{"compound": "YAgSi", "space_group": "P-62m", "system": "electrons", "method": "HSE06 + spin-orbit coupling", "Seebeck coefficient at 600 K (doping 1e+18 per cm³) [μV/K]": -21, "Seebeck coefficient at 600 K (doping 1e+19 per cm³) [μV/K]": -22, "Seebeck coefficient at 600 K (doping 1e+20 per cm³) [μV/K]": -29, "Seebeck coefficient at 600 K (doping 1e+21 per cm³) [μV/K]": -32}
{"compound": "AcOCl", "space_group": "#129", "system": "hole carriers", "method": "r²SCAN + spin-orbit coupling", "Seebeck coefficient at 600 K (doping 1e+18 per cm³) [μV/K]": 847, "Seebeck coefficient at 600 K (doping 1e+19 per cm³) [μV/K]": 648, "Seebeck coefficient at 600 K (doping 1e+20 per cm³) [μV/K]": 450, "Seebeck coefficient at 600 K (doping 1e+21 per cm³) [μV/K]": 250}
{"compound": "quartz (SiO2)", "space_group": "#154", "system": "hole carriers", "method": "r²SCAN + spin-orbit coupling", "Seebeck coefficient at 600 K (doping 1e+18 per cm³) [μV/K]": 858, "Seebeck coefficient at 600 K (doping 1e+19 per cm³) [μV/K]": 659, "Seebeck coefficient at 600 K (doping 1e+20 per cm³) [μV/K]": 461, "Seebeck coefficient at 600 K (doping 1e+21 per cm³) [μV/K]": 262}
{"compound": "NdBr3", "space_group": "Cmcm", "system": "electrons", "method": "HSE06", "Seebeck coefficient at 600 K (doping 1e+18 per cm³) [μV/K]": -587, "Seebeck coefficient at 600 K (doping 1e+19 per cm³) [μV/K]": -390, "Seebeck coefficient at 600 K (doping 1e+20 per cm³) [μV/K]": -200, "Seebeck coefficient at 600 K (doping 1e+21 per cm³) [μV/K]": -67}
{"compound": "Al4(P2S6)3", "space_group": "C2", "system": "electrons", "method": "r²SCAN + spin-orbit coupling", "Seebeck coefficient at 600 K (doping 1e+18 per cm³) [μV/K]": -648, "Seebeck coefficient at 600 K (doping 1e+19 per cm³) [μV/K]": -450, "Seebeck coefficient at 600 K (doping 1e+20 per cm³) [μV/K]": -257, "Seebeck coefficient at 600 K (doping 1e+21 per cm³) [μV/K]": -89}
{"compound": "tetragonal zircon VBiO4", "space_group": "#141", "system": "CB electrons", "method": "r²SCAN + spin-orbit coupling", "Seebeck coefficient at 600 K (doping 1e+18 per cm³) [μV/K]": -748, "Seebeck coefficient at 600 K (doping 1e+19 per cm³) [μV/K]": -550, "Seebeck coefficient at 600 K (doping 1e+20 per cm³) [μV/K]": -352, "Seebeck coefficient at 600 K (doping 1e+21 per cm³) [μV/K]": -155}
{"compound": "RhSbP", "space_group": "#14", "system": "hole carriers", "method": "r²SCAN + spin-orbit coupling", "remark": "The undoped crystal's own electrons and holes change the coefficient by 10 μV/K or more up to 10¹⁸ per cm³ at 600 K and up to 10¹⁹ at 900 K, and the second set's often at heavier doping and lower temperature too. Those values hang on the gap, and on giving electrons and holes the same relaxation time. r2SCAN usually makes a gap too narrow. HSE06 gives these bands a gap of 0.71 eV", "Seebeck coefficient at 600 K (doping 1e+18 per cm³) [μV/K]": 383, "Seebeck coefficient at 600 K (doping 1e+19 per cm³) [μV/K]": 420, "Seebeck coefficient at 600 K (doping 1e+20 per cm³) [μV/K]": 244, "Seebeck coefficient at 600 K (doping 1e+21 per cm³) [μV/K]": 95}
{"compound": "InTlS2", "space_group": "#166", "system": "CB electrons", "method": "r²SCAN + spin-orbit coupling", "remark": "The undoped crystal's own electrons and holes change the coefficient by 10 μV/K or more up to 10¹⁸ per cm³ at 900 K, and the second set's often at heavier doping and lower temperature too. Those values hang on the gap, and on giving electrons and holes the same relaxation time. r2SCAN usually makes a gap too narrow. HSE06 gives these bands a gap of 1.21 eV", "Seebeck coefficient at 600 K (doping 1e+18 per cm³) [μV/K]": -581, "Seebeck coefficient at 600 K (doping 1e+19 per cm³) [μV/K]": -385, "Seebeck coefficient at 600 K (doping 1e+20 per cm³) [μV/K]": -201, "Seebeck coefficient at 600 K (doping 1e+21 per cm³) [μV/K]": -63}